Q: What does r²SCAN+U give for Cs2FeF6 (space group No. 139)?
A: The average voltage vs. Li down to 1.5 V is 3.22 V, the Li storage capacity down to 1.5 V is 246 mAh/g and the volume change on Li uptake down to 1.5 V is 3 %.

Q: What does r²SCAN+rVV10 give for PbMgF6 (space group No. 148)?
A: The average voltage vs. Li down to 1.5 V is 3.72 V, the Li storage capacity down to 1.5 V is 310 mAh/g and the volume change on Li uptake down to 1.5 V is 19 %.

Q: What does r²SCAN+U give for MgFeF6 (space group P42nm) (metal: Li, role: cathode, start: crystal) (remark: the crystal is unstable)?
A: The average voltage vs. Li down to 1.5 V is 3.81 V.

Q: What does r²SCAN+rVV10 give for PbAlF7 (space group No. 67)?
A: The average voltage vs. Li down to 1.5 V is 3.82 V, the Li storage capacity down to 1.5 V is 292 mAh/g and the volume change on Li uptake down to 1.5 V is 33 %.